Simulation summary

- tetragonal (P42/nmc) Hf0.5Zr0.5O2 with uncompensated vacancies on 1.56% of the O sites, clamped to the polar phase's (111) plane at 0% biaxial strain, in its own lowest orientation, one quasi-random Hf16Zr16O63 cell: DFT (LDA) (remark: the same calculation in r2SCAN+rVV10 missed its lab check) ⟨ε^S⟩, static relative permittivity 48.1, out-of-plane static permittivity at fixed strain, fourfold axis about 55° from the film normal 49.6, lowest principal static dielectric constant at constant strain 19.2, intermediate principal value of the clamped static dielectric tensor 57.1, largest principal static εr at constant strain 68.0
- clean Ru(0001), reaction Hf(NMe2)4 → C8H23HfN4* + H* (by C-H scission; Hf(NMe2)4 = tetrakis(dimethylamido)hafnium) at a full inhibitor layer of methanethiol (bound by MeSH → CH3S* + ½ H2; 6.3 per nm²), less one molecule per cell,, simulation cell cross-section 1.57 nm²: rev-vdW-DF2//r2SCAN+rVV10 (remark: not checked against measurements; the inhibitors move aside, over an unknown barrier) ΔE‡ relative to the separated reactants 0.31 eV, activation barrier from the adsorbed state 0.57 eV, change in transition-state energy due to the inhibitor (inhibited − uninhibited, most favorable site on each) 3.14 eV, ΔE_rxn (separated reactants → adsorbed products) -0.06 eV
- gas-phase formation of SiHCl3 and H2 from SiH2Cl2 and HCl by protonolysis: CCSD(T)//ωB97X-D3(BJ) ΔHr(T = 298 K) -79.8 kJ mol⁻¹
- Cu (Fm-3m), unsupported (100) film with a thickness of 0.54 nm, made, 3 monolayers, 300 K, transport along [011], projected onto atomic spheres: DFT-r2SCAN G_layer/G_total (ballistic, layer 1 from the top) 33.0 %, G_layer/G_total (ballistic, layer 2 from the top) 33.9 %
- amorphous phase of In-Ga-Zn-O with 1:1:4 cation stoichiometry, O atom (bonded to 1 Ga and 2 Zn; 2.72 Å from the defect) at interstitial H (charge -1; as H on metal; nearest metals Zn at 1.6 Å, Zn at 2.0 Å, Zn at 2.5 Å, Zn at 2.7 Å and Zn at 3.1 Å): DFT-r2SCAN (remark: such values missed their lab check; a learned potential made the glass; usually not the lowest form at this charge; the sign means little, as η is near 1) C_Q(¹⁷O) -3.37 MHz, quadrupole asymmetry parameter η 0.99
- amorphous Ga2O3, Ga atom (bonded to 5 O; to 4 O without the defect; 3.09 Å from the defect) at an O vacancy (charge +2; the missing O was bonded to 3 Ga; nearest metals Ga at 1.9 Å, Ga at 2.1 Å, Ga at 2.3 Å, Ga at 3.0 Å and Ga at 3.1 Å): HSE06 on r2SCAN geometries (remark: such values missed their lab check; a learned potential made the glass; includes a lasting rearrangement of the glass; the sign means little, as η is near 1) quadrupole interaction constant C_Q of the ⁷¹Ga nucleus 13.4 MHz
- gas-phase reaction SiCl2(NHMe2) → SiCl2 + HNMe2: r2SCAN-D4//PBE0-D3(BJ) (remark: not checked against measurements) enthalpy of bond dissociation at 298 K 120.5 kJ mol⁻¹
- CH3CCH3_ad → CH3CCH2_ad + H_ad on Al-terminated γ-TiAl (110): RPBE//rev-vdW-DF2 (remark: not checked against measurements) reaction energy at infinite separation of the adsorbed species -0.11 eV
- layered hexagonal (held flat) Al0.67Sc0.33N with Mg on 8.33% of the cation sites and O on 8.33% of the anion sites, stress-free, one quasi-random Al28Sc16Mg4N44O4 cell: DFT (LDA) (remark: not checked against measurements) energy relative to the wurtzite phase 26.0 meV per formula unit
- AlN, interstitial H paired with interstitial H, charge -1, spin 1/2, about C3v symmetry, nucleus: Al with 4 N at 1.88 to 1.89 Å, 3.83 Å from the atom with the most spin, mean of 3 alike: DFT-HSE06 (remark: this charge is never the stable one; the isotropic part lacks core polarization) ²⁷Al isotropic hyperfine coupling constant 2.78 MHz, ²⁷Al dipolar hyperfine coupling b (A∥ = a_iso + 2b) 0.54 MHz
- bare TiN(100) surface, reaction Mo(PhEt)2 → C16H19Mo* + H* (by C-H scission, on the surface's metal atoms; Mo(PhEt)2 = bis(ethylbenzene)molybdenum) at a full inhibitor layer of aniline (bound by aniline → C6H6N* + ½ H2; 4.5 per nm²), less one molecule per cell,, simulation cell cross-section 1.78 nm²: optB88-vdW//r2SCAN+rVV10 (remark: not checked against measurements; other bonds change too) activation barrier from the adsorbed state 1.80 eV
- SiO2(101) (α-cristobalite, single SiOH: 4.9 nm⁻²), Cl atom (bonded to Al; accepting an H bond from O; one of 2 alike) of intact adsorbed AlCl3, at a coverage of 0.61/nm²: r2SCAN+rVV10 chlorine–aluminum bond length 2.12 angstrom, H···acceptor distance of the hydrogen bond accepted from O 2.41 angstrom, vertical distance above the highest heavy atom of the adsorbate-free surface 1.6 angstrom
- monoclinic C5Nb6 (C2/m): rev-vdW-DF2 ω_max (no LO–TO splitting) 691 cm^-1, zero-point vibrational energy 0.072 eV per atom, lattice vibrational entropy at T = 298 K per mol of formula units 191.2 J/(mol K)
- GaLi2Pd (F-43m): r2SCAN+SOC (remark: not checked against measurements) Fermi surface area (both spin channels included) 36.8 Å⁻², vF (Fermi-surface average) 9.70 ×10⁵ m/s, Fermi-level DOS per atom 0.343 states/(eV atom)
- hydroxylated monoclinic HfO2(-111), with 2.3 terminal OH and 2.3 bridging OH per nm², surface Hf atom (bonded to 6 O, and to O of the adsorbate; 1.8 Å below the adsorbate-free surface's top heavy atom) beside the adsorbed product of the step (O)2Hf(NEtMe)2* + H2O → (O)2Hf(NEtMe)(OH)* + HNEtMe (earlier: Hf(NEtMe)4 binds at O-H and loses NEtMe as HNEtMe, then the grafted group loses NEtMe as HNEtMe to another O-H), coverage 0.76 per nm²: PBEsol ΔSCF on r2SCAN+rVV10 geometries (remark: its lab check passed, but had no case like this; its calibration, in a metal, may not carry over; the product may have lower forms; less sure for a transition metal in a compound) Hf 4f7/2 core-electron binding energy (CEBE) from the adsorbate-free substrate's vacuum level on a scale anchored to one measured line 21.04 eV
- 6-layer stack of H-MoTe2 in AbA BcB AbA BcB AbA BcB stacking, stacking sequence read from the bottom up, capital letters denote anions: r2SCAN+rVV10 in-plane lattice constant held at the single-layer value 3.536 angstrom